## monoclinic HfO2 (P21/c), interstitial Li, net spin 0 μB at charge +1 and 1 μB at charge 0
HSE06 results
remark: one charge is never the lowest (negative U); the host also self-traps holes; such values missed their lab check
emission bandwidth at 0 K for hole capture by a center of charge 0: 0.53 eV